[r²SCAN] ScFeAl (Amm2), element: Fe: range of the isomer shifts of ⁵⁷Fe's sites = 0.19 mm/s, quadrupole splitting of ⁵⁷Fe = 0.96 mm/s